First-principles data

SnZrS₂Te₂ [Cm] by r2SCAN+D3(BJ) -> formation energy -0.9 eV/atom
orthorhombic PdSi, -3.6% axial strain in the [001] direction by HSE06 hybrid DFT -> lowest optical phonon at the zone centre (negative if imaginary) 90.05 cm⁻¹